crystal; space group; case; theory; formation energy [eV/atom]; measured
triclinic BeH2B2O5; P1; -; r2SCAN0; -2.22; -
orthorhombic GdPt2Cd5; Amm2; -; r2SCAN meta-GGA; -0.47; -
tetragonal RbKLi2Cl4; I-4; -; r2SCAN+rVV10; -2.16; -
D024 HfPt3; -; -; GGA-PBE; -1.07; formation enthalpy = -513 kJ/mol (298 K)
Hf2TiVMo2; P2221; -; GGA-PBE; -0.09; -
CoSi2; I41/acd; -; r2SCAN meta-GGA; -0.34; CoSi2 (Fm-3m): formation enthalpy = -24.6 kcal/mol, or -0.356 eV/atom (298 K)
orthorhombic TlIn2GaTe4; I222; -; r2SCAN meta-GGA; -0.42; -
tetragonal Sc3Ir5B2; P4/mbm; -; r2SCAN meta-GGA; -0.96; -
PNH3F; P21/c; -; r2SCAN+D4; -0.71; -
orthorhombic Mn2FeGa; Cmcm; -; r2SCAN meta-GGA; -0.11; -
hexagonal KTlHgF6; P-6; -; r2SCAN meta-GGA; -2.12; -
BaLa3PS4; Cmc21; -; GGA-PBE; -2.04; -
orthorhombic RbNi2P; Pmmn; -; GGA-PBE; -0.35; -
monoclinic CuNiGa4S8; C2; -; r2SCAN meta-GGA; -0.67; -
tetragonal ThRuSi; I41md; -; r2SCAN meta-GGA; -0.75; -
rhombohedral La2ZnSiO6; R-3; -; PBE0; -3.00; -
1T-Sc2CCl2; -; -; r2SCAN meta-GGA; -1.82; -
TlAl3Se5; R3m; -; HSEsol; -0.83; -
rhombohedral LiNbNi2As2; R3m; -; r2SCAN meta-GGA; -0.58; -
Ca4PdO6; R-3c; -; r2SCAN meta-GGA; -2.54; -
monoclinic NaCdAuO2; C2/m; -; r2SCAN+rVV10; -1.08; -
hexagonal MoN; P-6m2; -; r2SCAN meta-GGA; -0.46; MoN (phase not stated): formation enthalpy = -70 kJ/mol
monoclinic LiNi2CuB2; P21; -; r2SCAN meta-GGA; -0.24; -
trigonal K2HfCl6; P321; -; r2SCAN meta-GGA; -2.24; K2HfCl6 (Fm-3m): formation enthalpy = -1957 kJ/mol (298 K)
K2PtIn; I-42m; -; r2SCAN meta-GGA; -0.20; -
ε-FeO(OH); Pmn21; -; r2SCAN meta-GGA; -1.44; FeO(OH) (α, goethite, Pnma): formation enthalpy = -133.6 kcal/mol
pyrochlore PbIrO3; -; -; GGA-PBE; -0.89; -
KLi2Sb; Fm-3m; -; r2SCAN meta-GGA; -0.63; -
orthorhombic Cs2AgAs2O7; Imm2; -; r2SCAN meta-GGA; -1.41; -
rhombohedral NaLuO2; R-3m; -; GGA-PBE; -2.78; -
orthorhombic ReMn; Pnma; no spin; r2SCAN meta-GGA; 0.29; -
monoclinic BiHC2O6; C2; -; HSE06 hybrid DFT; -1.22; -